DFT results

C16H20CuN4O6 (P-1) | r2SCAN+rVV10 | Curie–Weiss temperature -0.46 K
manganese hafnium fluoride MnHfF6 (C2/m) | r2SCAN+U+rVV10 | Curie–Weiss temperature -0.96 K
conichalcite AsCaCuHO5 | r2SCAN+U | Curie–Weiss temperature 5.3 K
NiO9S3 (Cc) | r2SCAN+U | Curie–Weiss temperature -6.7 K
cobalt nickel aluminum carbide Co2NiAlC (P4/mmm) | r²SCAN (remark: With all its spins parallel, the crystal lies 20 meV per spin above this order in r2SCAN, which is far more than in the model. So its spins don't follow the model, and none of these values can be relied on) | Curie–Weiss temperature 368 K
calcium manganese chromium oxide Ca2MnCrO6 (P-1) | r2SCAN+U | Curie–Weiss temperature -71 K
CoPt(NH3)4(C2O4)2·4H2O (I222) | r2SCAN+U+rVV10 | Curie–Weiss temperature -1.1 K
lead manganese iron fluoride Pb8MnFe2F24 (P21/c) | r2SCAN+U | Curie–Weiss temperature -206 K